formula; symmetry; system; theory; remark; result
CdCoF4; #65; +3% shear strain between [001] and [100]; DFT-PBEsol; -; "average nearest-neighbor distance 2.053 angstrom; minimum first-shell coordination distance d_min of Co 1.986 angstrom; longest Co–neighbour distance in the first coordination sphere 2.077 angstrom"
ordered Ge1.5Si1.5N4; #5; -4.5% uniaxial strain along [001]; PET-OMat-S (machine-learned potential); -; "strain-induced change in total energy 13.94 meV per atom; uniaxial normal stress (compression negative) -9.421 GPa"
C3Ta2Ti; #71; -; MACE-MPA-0 (machine-learned potential); -; cell volume per atom 10.8 Å3/atom
CO8Sn3; #156; -; MACE-MPA-0 (machine-learned potential); without LO-TO splitting; ω_max(Γ) 1129 1/cm
Hf2NaO6Sc; #25; at 4.5 GPa; DFT-PBEsol; -; cell volume per atom 13.0 Å3/atom
half-Heusler BiLiMg; #216; -; DFT (LDA); without LO-TO splitting; ω_max(Γ) 266 1/cm
scheelite-type KTcO4; I41/a; -; DFT-r2SCAN; -; calculated minimum direct energy gap 3.726 eV
CaFeO2; P4/mmm; on the lattice of CaCuO2; DFT-PBE; -; net spin moment 0.78 Bohr magnetons per atom
IrO6W; #123; +1% biaxial strain in the (100) plane, other dimensions held; DFT (LDA); -; calculated electronic band gap 0.00 eV
SnSi2Ge3; Imm2; +1.2% biaxial strain in the (001) plane; DFT-PBE; -; cell volume per atom 24.7 Å3/atom
tetragonal O3W; #129; -1% biaxial strain in the (001) plane; DFT (LDA); -; "strain-induced change in total energy 4.664 meV per atom; mean in-plane stress σ∥ (positive = tensile) -4.833 GPa"
N3Ru2Ta4; #12; -; LDA (VWN); -; N(E) within ~0.2 eV of EF 0.599 states/eV per atom